DFT results

crystal  space group  method  bulk modulus [GPa]
CaRuB4  No. 65  r2SCAN  201
Y2CrSbO7  Imma  r2SCAN+U  193
Ba2NiIrSi2  No. 115  r2SCAN+rVV10  31
BiInTe2  No. 166  r2SCAN+rVV10  37